crystal & space group & system & theory & solution energy of Cu on the Nb site [eV] & solution energy of Cu on the Nb site at saturation [eV] & misfit volume of substitutional copper on the niobium sublattice [Å^3] & E_b(Cu_Nb–vacancy) [eV] \\
\hline
Nb3Ga2 & P4/mbm & dilute Cu impurity & DFT (r2SCAN) & 1.11 & 1.30 & -3.5 & 0.65 \\